Q: What does HSE06, of the electrons alone, at long wavelengths give for La2O2(SO4) (space group C2/c)?
A: The birefringence is 0.067 and the index of refraction (n) is 1.842.

Q: What does HSE06, of the electrons alone, at long wavelengths give for monoclinic AlGaNd₂O₆ (space group P2₁/c, #14)?
A: The birefringence is 0.035 and the index of refraction (n) is 2.025.

Q: What does r²SCAN, of the electrons alone, at long wavelengths give for Sb2Si2O7 (space group P-1)?
A: The birefringence is 0.133 and the index of refraction (n) is 1.845.

Task: estimate the HSE06, of the electrons alone, at long wavelengths result for Lu4Sc4GaAl7O24 (space group P-1).
Answer: birefringence 0.040

Q: What does HSE06, of the electrons alone, at long wavelengths give for orthorhombic AlO₄ScSr (space group Pnma, #62)?
A: The birefringence is 0.039 and the index of refraction (n) is 1.917.

Q: What does HSE06, of the electrons alone, at long wavelengths give for monoclinic Ca₂HfO₆Zr (space group P2₁/c, #14)?
A: The birefringence is 0.014 and the index of refraction (n) is 1.982.

Q: What does r²SCAN, of the electrons alone, at long wavelengths give for tetragonal Au₂Ba₄HfO₈Sc₂ (space group I4/mmm, #139)?
A: The birefringence is 0.134 and the index of refraction (n) is 2.386.

Task: estimate the r²SCAN, of the electrons alone, at long wavelengths result for AcTaO4 (space group Cmc21).
Answer: birefringence 0.067 and index of refraction (n) 2.128

Q: What does r²SCAN, of the electrons alone, at long wavelengths give for BaPa2O6 (space group Pnma)?
A: The birefringence is 0.069 and the index of refraction (n) is 2.041.

Q: What does r²SCAN, of the electrons alone, at long wavelengths give for rhombohedral B₂LaO₆Sc (space group R3̄, #148)?
A: The birefringence is 0.090 and the index of refraction (n) is 1.860.

Q: What does r²SCAN, of the electrons alone, at long wavelengths give for monoclinic Mg₂O₆TaY (space group Pc, #7)?
A: The birefringence is 0.037 and the index of refraction (n) is 1.991.

Q: What does r²SCAN, of the electrons alone, at long wavelengths give for Hf3SnO8 (space group P2/c)?
A: The birefringence is 0.062 and the index of refraction (n) is 2.075.

Task: estimate the HSE06, of the electrons alone, at long wavelengths result for Tb2Hf2O7 (space group Ama2).
Answer: birefringence 0.036 and index of refraction (n) 2.001

Task: estimate the r²SCAN, of the electrons alone, at long wavelengths result for monoclinic CeO₁₆Ti₇ (space group Cm, #8).
Answer: birefringence 0.044 and index of refraction (n) 2.416

Q: What does r²SCAN, of the electrons alone, at long wavelengths give for orthorhombic CaO₅Zr₂ (space group Cmcm, #63)?
A: The birefringence is 0.052 and the index of refraction (n) is 1.932.

Q: What does r²SCAN+U, of the electrons alone, at long wavelengths give for rhombohedral Mo₂O₉Ra₃ (space group R3̄m, #166)?
A: The birefringence is 0.169 and the index of refraction (n) is 2.186.